Simulation summary

| Crystal | Case | Theory | Remark | Result |
|---|---|---|---|---|
| amorphous In-Ga-Zn oxide (In:Ga:Zn = 3:1:1) | In atom (bonded to 6 O; 3.47 Å from the defect) at an O vacancy with one H 2.9 Å away (charge -1; as H on metal; the missing O was bonded to 2 In, 1 Ga and 1 Zn; the metals nearest to the vacant site are In at 1.4 Å, Ga at 1.7 Å, In at 2.5 Å, Zn at 2.5 Å and In at 3.6 Å) | LAK on r²SCAN geometries | such values missed their lab check, which had only other elements; a learned potential made the glass; metals trap two of the electrons, and in HSE06 such forms are almost never as stable as charge +1 | QCC C_Q for In-115 -259 MHz |
| amorphous 2:1:3 indium-gallium-zinc oxide | In atom (bonded to 5 O; 2.96 Å from the defect) at an O vacancy (charge 0; the missing O was bonded to 1 In, 1 Ga and 1 Zn; nearest metals Ga at 1.7 Å, Zn at 1.7 Å, In at 2.2 Å, In at 3.0 Å and Zn at 3.3 Å) | DFT-r2SCAN | such values missed their lab check, which had only other elements; a learned potential made the glass | QCC C_Q for In-115 212 MHz; EFG asymmetry parameter η 0.61 |
| amorphous In-Ga oxide (In:Ga = 2:1) | In atom (bonded to 5 O; 3.76 Å from the defect) at an O vacancy holding one H (charge +1; as H on metal; the missing O was bonded to 2 In and 1 Ga; nearest metals Ga at 2.0 Å, In at 2.1 Å, In at 2.2 Å, In at 3.4 Å and In at 3.6 Å) | DFT-r2SCAN | such values missed their lab check, which had only other elements; a learned potential made the glass; includes a lasting rearrangement of the glass | QCC C_Q for In-115 -163 MHz; EFG asymmetry parameter η 0.78 |
| amorphous In-Zn oxide (In:Zn = 2:1) | In atom (bonded to 5 O; 3.09 Å from the defect) at an O vacancy holding one H (charge +1; as H on metal; the missing O was bonded to 3 In; nearest metals In at 2.0 Å, In at 2.3 Å, In at 2.4 Å, In at 3.1 Å and In at 3.2 Å) | LAK on r²SCAN geometries | such values missed their lab check, which had only other elements; a learned potential made the glass; the structure isn't a minimum in HSE06 | QCC C_Q for In-115 128 MHz |
| non-crystalline In-Ga oxide of metal composition In:Ga = 3:1 | In atom (bonded to 6 O; to 5 O without the defect; 2.55 Å from the defect) at interstitial H (charge +1; as a hydroxyl; nearest metals Ga at 2.2 Å, In at 2.6 Å, In at 3.0 Å, Ga at 3.1 Å and In at 3.2 Å) | HSE06 on r²SCAN geometries | such values missed their lab check, which had only other elements; a learned potential made the glass | QCC C_Q for In-115 163 MHz |
| amorphous In-Zn oxide (In:Zn = 1:3) | In atom (with a share of the trapped electrons; neighbours O at 2.12, 2.16 and 2.18 Å; H at 2.01 Å; nearest metal Zn at 2.68 Å; 1.53 Å from the defect) at an O vacancy holding one H (charge -1; as H on metal; the missing O was bonded to 1 In and 3 Zn; nearest metals In at 1.5 Å, Zn at 1.8 Å, Zn at 1.9 Å, Zn at 2.2 Å and In at 3.3 Å) | DFT-r2SCAN | such values missed their lab check, which had only other elements; a learned potential made the glass; it may ionize in a larger cell; metals trap two of the electrons, and in HSE06 such forms are almost never as stable as charge +1 | QCC C_Q for In-115 73 MHz; EFG asymmetry parameter η 0.53 |
| amorphous In-Ga-Zn oxide (In:Ga:Zn = 1:1:2) | In atom (bonded to 6 O at 2.05 to 2.26 Å), defect-free, quenched sample 7 | LAK on r²SCAN geometries | such values missed their lab check, which had only other elements; a learned potential made the glass | QCC C_Q for In-115 189 MHz |
| amorphous In-Ga oxide (In:Ga = 1:2) | In atom (with a share of the trapped electrons; neighbours O at 2.17 and 2.18 Å; nearest metal In at 3.08 Å; 2.49 Å from the defect) at an O vacancy holding one H (charge -1; as H on metal; the missing O was bonded to 2 In and 1 Ga; nearest metals Ga at 1.6 Å, In at 2.4 Å, In at 2.5 Å, Ga at 3.2 Å and Ga at 3.4 Å) | HSE06 on r²SCAN geometries | such values missed their lab check, which had only other elements; a learned potential made the glass; metals trap two of the electrons, and in HSE06 such forms are almost never as stable as charge +1; includes a lasting rearrangement of the glass; the sign means little, as η is near 1 | QCC C_Q for In-115 402 MHz; EFG asymmetry parameter η 0.86 |
| amorphous 4:1:1 indium-gallium-zinc oxide | In atom (bonded to 6 O at 2.09 to 2.26 Å), sample 7, generated by quenching, no defect introduced | r²SCAN with semicore states | such values missed their lab check, which had only other elements; a learned potential made the glass | QCC C_Q for In-115 140 MHz |
| amorphous In-Ga-Zn oxide (In:Ga:Zn = 2:3:1) | In atom (bonded to 6 O; 3.24 Å from the defect) at interstitial H (charge -1; as H on metal; nearest metals Ga at 1.5 Å, Ga at 2.5 Å, Ga at 2.7 Å, In at 2.9 Å and In at 3.2 Å) | LAK on r²SCAN geometries | such values missed their lab check, which had only other elements; a learned potential made the glass; usually not the lowest form at this charge; the sign means little, as η is near 1 | QCC C_Q for In-115 -111 MHz |
| non-crystalline In-Zn oxide of metal composition In:Zn = 1:2 | In atom (bonded to 6 O at 2.06 to 2.61 Å), sample 6, generated by quenching, no defect introduced | LAK on r²SCAN geometries | such values missed their lab check, which had only other elements; a learned potential made the glass | QCC C_Q for In-115 -225 MHz |
| non-crystalline In-Zn oxide of metal composition In:Zn = 5:1 | In atom (bonded to 6 O; to 7 O without the defect; 2.93 Å from the defect) at interstitial H (charge -1; as a hydroxyl; nearest metals Zn at 2.4 Å, In at 2.6 Å, In at 2.6 Å, In at 2.7 Å and In at 2.9 Å) | DFT-r2SCAN | such values missed their lab check, which had only other elements; a learned potential made the glass; metals trap two of the electrons, and in HSE06 such forms are almost never as stable as charge +1; includes a lasting rearrangement of the glass | QCC C_Q for In-115 185 MHz; EFG asymmetry parameter η 0.68 |
| amorphous 10:1:1 indium-gallium-zinc oxide | In atom (bonded to 5 O; 3.96 Å from the defect) at an O vacancy holding one H (charge +1; as H on metal; the missing O was bonded to 2 In and 1 Ga; nearest metals Ga at 2.0 Å, In at 2.3 Å, In at 2.7 Å, Zn at 3.7 Å and Ga at 3.8 Å) | HSE06 on r²SCAN geometries | such values missed their lab check, which had only other elements; a learned potential made the glass; the sign means little, as η is near 1 | QCC C_Q for In-115 207 MHz |
| amorphous form of In2O3 | In atom (bonded to 5 O; 2.74 Å from the defect) at interstitial H (charge -1; as a hydroxyl; nearest metals In at 2.6 Å, In at 2.7 Å, In at 2.9 Å, In at 3.2 Å and In at 3.2 Å) | HSE06 on r²SCAN geometries | such values missed their lab check, which had only other elements; a learned potential made the glass; metals trap two of the electrons, and in HSE06 such forms are almost never as stable as charge +1; includes a lasting rearrangement of the glass | QCC C_Q for In-115 -139 MHz |
| amorphous 2:1:1 indium-gallium-zinc oxide | In atom (neighbours O at 2.09, 2.12, 2.17 and 2.25 Å; H at 1.79 Å; nearest metal Ga at 2.90 Å; 1.79 Å from the defect) at an O vacancy holding one H (charge -1; as H on metal; the missing O was bonded to 1 In, 2 Ga and 1 Zn; nearest metals Ga at 1.6 Å, Ga at 1.6 Å, Zn at 2.1 Å, In at 2.1 Å and In at 3.7 Å) | HSE06 on r²SCAN geometries | such values missed their lab check, which had only other elements; a learned potential made the glass; it may ionize in a larger cell; metals trap two of the electrons, and in HSE06 such forms are almost never as stable as charge +1 | QCC C_Q for In-115 -255 MHz; EFG asymmetry parameter η 0.88 |
| amorphous InGaZnO4 of low density (5.53 g/cm³) | In atom (with a share of the trapped electrons; neighbours O at 2.08, 2.26, 2.28, 2.37 and 2.38 Å; nearest metal Ga at 2.72 Å; 1.91 Å from the defect) at an O vacancy (charge 0; the missing O was bonded to 2 In and 2 Ga; nearest metals Ga at 1.8 Å, In at 1.9 Å, Ga at 2.4 Å, In at 2.6 Å and Ga at 3.4 Å) | LAK on r²SCAN geometries | such values missed their lab check, which had only other elements; a learned potential made the glass; the sign means little, as η is near 1 | QCC C_Q for In-115 186 MHz; EFG asymmetry parameter η 0.89 |
| amorphous 5:1:6 indium-gallium-zinc oxide | In atom (bonded to 6 O; 3.40 Å from the defect) at an O vacancy (charge +2; the missing O was bonded to 4 Zn; nearest metals Zn at 2.5 Å, Zn at 2.6 Å, Zn at 2.6 Å, Zn at 2.9 Å and Zn at 3.0 Å) | LAK on r²SCAN geometries | such values missed their lab check, which had only other elements; a learned potential made the glass | QCC C_Q for In-115 -226 MHz |
| amorphous In-Ga oxide (In:Ga = 1:1) | In atom (bonded to 5 O; 3.74 Å from the defect) at interstitial H (charge +1; as a hydroxyl; nearest metals Ga at 2.3 Å, Ga at 2.5 Å, In at 2.7 Å, In at 2.8 Å and Ga at 3.3 Å) | HSE06 on r²SCAN geometries | such values missed their lab check, which had only other elements; a learned potential made the glass; includes a lasting rearrangement of the glass; the sign means little, as η is near 1 | QCC C_Q for In-115 136 MHz |
| amorphous 3:2:1 indium-gallium-zinc oxide | In atom (bonded to 5 O at 2.07 to 2.19 Å) (the higher in coupling of 2 such), sample 6, generated by quenching, no defect introduced | LAK on r²SCAN geometries | such values missed their lab check, which had only other elements; a learned potential made the glass | QCC C_Q for In-115 162 MHz |
| non-crystalline In-Zn oxide of metal composition In:Zn = 1:1 | In atom (bonded to 5 O at 2.08 to 2.19 Å), sample 5, generated by quenching, no defect introduced | r²SCAN with semicore states | such values missed their lab check, which had only other elements; a learned potential made the glass | QCC C_Q for In-115 199 MHz |
| amorphous In-Ga-Zn oxide (In:Ga:Zn = 5:1:3) | In atom (bonded to 6 O at 2.11 to 2.34 Å), defect-free, quenched sample 5 | r²SCAN with semicore states | such values missed their lab check, which had only other elements; a learned potential made the glass | QCC C_Q for In-115 -128 MHz |
| amorphous In-Ga-Zn oxide (In:Ga:Zn = 2:1:2) | In atom (with a share of the trapped electrons; neighbours O at 2.14, 2.15 and 2.35 Å; nearest metal Zn at 2.71 Å; 3.26 Å from the defect) at interstitial H (charge -1; as a hydroxyl; nearest metals Ga at 2.3 Å, Zn at 2.4 Å, In at 2.9 Å, Zn at 3.1 Å and In at 3.3 Å) | LAK on r²SCAN geometries | such values missed their lab check, which had only other elements; a learned potential made the glass; the structure isn't a minimum in HSE06; metals trap two of the electrons, and in HSE06 such forms are almost never as stable as charge +1; includes a lasting rearrangement of the glass | QCC C_Q for In-115 -432 MHz; EFG asymmetry parameter η 0.29 |
| amorphous 1:1:4 indium-gallium-zinc oxide | In atom (bonded to 5 O; 3.89 Å from the defect) at an O vacancy holding one H (charge -1; as H on metal; the missing O was bonded to 1 Ga and 2 Zn; nearest metals Ga at 1.6 Å, Zn at 1.7 Å, Zn at 2.3 Å, Zn at 3.1 Å and Zn at 3.2 Å) | LAK on r²SCAN geometries | such values missed their lab check, which had only other elements; a learned potential made the glass; metals trap two of the electrons, and in HSE06 such forms are almost never as stable as charge +1 | QCC C_Q for In-115 204 MHz |